centrosymmetric orthorhombic (Pbcn) HfO2 with Y dopants on 3.12% and Ta dopants on 3.12% of the metal sites, stress-free, Hf30YTaO64 SQS supercell, one configuration / HSE06 on r2SCAN+rVV10 geometries (remark: not checked against measurements) / calculated Eg (counting any defect levels): 5.98 eV